Simulation summary

[r²SCAN with half a core hole] InGaZnO4 (amorphous, low density, 5.24 g/cm³), O atom (neighbours Ga at 1.82 Å (which has 4 O), In at 2.15 Å (6 O), In at 2.18 Å (5 O)), quenched structure 4, no defects, broadening of 1 eV, energy axis shifted so the ZnO peak matches experiment (remark: not checked against measurements; a learned potential made the glass): O K-edge absorption cross section at the 1st of 3 peaks = 1.02 Mb, O K-edge XAS peak cross-section (peak 2 of 3) = 0.99 Mb, O K-edge absorption cross section at the 3rd of 3 peaks = 0.60 Mb